Calculated properties

LC-ωPBE-D3(BJ)/SMD//B3LYP-D4 run on the aqueous cleavage of the Al-As bond of Al(OH)2(H2O)-AsH2 (a cluster model of AlAs) by acid hydrolysis with H3O⁺, 3 further explicit waters, etchant at 1 mol/L, an alternative to the lowest path found, hydrolysis (remark: this method missed its lab check; the metal has fewer neighbors than in many solids, so may react far more easily than its film; the metal may hold too few waters; ωB97M-V's barriers on metals are below measured ones) finished: ΔG‡ at 25 °C (maximum rise in G from the reactants or any prior minimum) = 42.0 kJ mol⁻¹
DLPNO-CCSD(T)/CBS//B3LYP-D4 plus ωB97M-V/SMD solvation run on aqueous oxidation of the Si-As bond of SiH2(OH)-AsH2 (a cluster model of arsenic-doped silicon) by ClO⁻, 3 further explicit waters, etchant at 1 mol/L, an alternative to the lowest path found, multistep oxidation (remark: this method missed its lab check; only the oxidant's O transfer was searched, and its Cl transfer may be much faster) finished: ΔG‡ at 25 °C (maximum rise in G from the reactants or any prior minimum) = 46.2 kJ mol⁻¹